| Crystal | Space group | System | Theory | Remark | Result | experimental value |
|---|---|---|---|---|---|---|
| Ti10VSb5 | C2 | neutral vanadium-on-Sb antisite (next to 10 Ti), 32-atom cell | LDA | - | density of states N(E) averaged over approximately EF ± 0.4 eV 1.085 states/eV per atom | - |
| ZrSnPtS6 | Cm | ultrathin sheet, 2 layers | HSE03 | - | E_vac − E_CBM 4.99 eV | - |
| WPd12Sn3 | P4/mmm | neutral Pd-site vacancy (site 3 of 5), 32-atom cell | PBEsol | - | density of states N(E) averaged over approximately EF ± 0.4 eV 0.518 states/eV per atom | - |
| ZrTaNb4N6 | P3m1 | W substituting for Nb (site 4 of 4), 1 in 16 | WC | - | density of states N(E) averaged over approximately EF ± 0.4 eV 0.251 states/eV per atom | - |
| GaAlAsSb | Pmm2 | (010) surface, 10.5 Å film | HISS | - | calculated direct gap Eg,dir 1.841 eV | - |
| Sr8Pd5Au | I-4 | substitutional Ag on the Pd site (site 1 of 2), 10% Ag | vdW-DF-cx | - | density of states N(E) averaged over approximately EF ± 0.4 eV 0.487 states/eV per atom | - |
| La2Rh3CuAl4 | P-4m2 | - | r2SCAN | - | a 4.289 angstrom; unit-cell parameter c 10.25 angstrom | - |
| Nb8B3C | C2/m | - | PBEsol | - | density of states N(E) averaged over approximately EF ± 0.4 eV 0.700 states/eV per atom; energy relative to the composition-weighted average of Nb2C and Nb2B in their Pnnm forms -3.520 meV per atom | - |
| ZrNb2N3 | P-6m2 | substitutional O on the N site (site 1 of 3), 1 in 24 | r2SCAN | - | density of states N(E) averaged over approximately EF ± 0.4 eV 0.294 states/eV per atom | - |
| MgSiO3 ilmenite | - | substitutional W on the Mg site, 1 in 14 | PBEsol | doubtful: two programs disagree under PBEsol | maximum site-projected spin moment 1.036 Bohr magnetons | - |
| ordered Sr0.5Ca0.5CrO4 | I-4m2 | - | HSEsol | - | effective mass of electrons 1.28 m0 | - |
| ordered LaTe0.5Se0.25S0.25 | P2/m | substitutional Cl on the Se site, 1 in 4 | SOGGA | doubtful: the average over energy may be far from the value at the Fermi level itself, and can even change the other way | density of states N(E) averaged over approximately EF ± 0.4 eV 0.581 states/eV per atom | - |
| BaAg2Al | R-3m | (10-10) slab, 7.9 Å film | MACE-MPA-0 (machine-learned potential) | - | surface energy per unit area 0.71 J m-2 | - |
| Y4C5 | Pbam | substitutional Ge on the C site (site 3 of 3), 1 in 20 | r2SCAN+SOC | doubtful: it includes the strain energy of another functional's geometry | energy of substitution 1.97 eV | - |
| TiNb2Mo3 | Amm2 | (010) slab, 11.4 Å film | HSE06 | doubtful: it includes the strain energy of another functional's geometry | surface energy per unit area 2.66 J m-2 | - |
| Ag2MnSbSe4 | Pmn21 | neutral Se-site vacancy (site 1 of 3), 32-atom cell, from the pure elements | r2SCAN+rVV10 | doubtful: it includes the strain energy of another functional's geometry | energy of formation 0.77 eV | - |
| BiO2 | C2/c | - | PBEsol+D3(BJ) | - | calculated direct gap Eg,dir 1.236 eV | optical gap = 2.0 eV (monoclinic, powder, UV-Vis diffuse reflectance) |
| dolomite-type CaCoC2O6 | - | neutral Co-site vacancy, 40-atom cell | r2SCAN | - | total spin magnetic moment of the cell 11 Bohr magnetons; maximum site-projected spin moment 3.002 Bohr magnetons | - |
| UCu5 | F-43m | neutral U-site vacancy, 24-atom cell | PBEsol | doubtful | density of states N(E) averaged over approximately EF ± 0.4 eV 1.233 states/eV per atom; maximum site-projected spin moment 1.485 Bohr magnetons | - |
| V | Im-3m | (111) slab, 16.2 Å film | HSE06 | doubtful: it includes the strain energy of another functional's geometry | surface energy per unit area 2.83 J m-2 | V (bcc, Im-3m): mean surface energy = 2.5 J/m² |
| Fr2CuF5 | P4/mmm | - | r2SCAN | - | a 6.697 angstrom; unit-cell parameter c 4.018 angstrom | - |
| Ti6Co7Al16 | Fm-3m | Zn substituting for Co (site 1 of 2), 1 in 7 | AM05 | doubtful: it includes the strain energy of another functional's geometry | energy of substitution 1.47 eV | - |
| Fr2Se | - | (110) film, about 15 Å thick | HSE12 | - | calculated band gap 2.15 eV | - |
| ordered Cd0.75Zn0.25S0.25Te0.75 | R3m | (11-20) slab, 8.8 Å film | HSE12 | - | E_vac − E_CBM 3.55 eV | - |